Calculated properties

r2SCAN+U run on monoclinic MgMo2O7 in P2/c finished: calculated energy band gap = 3.7 eV
DD-r2SCANH with spin-orbit coupling run on tetragonal Ag2AlBS4 in I-4 finished: calculated energy band gap = 3.7 eV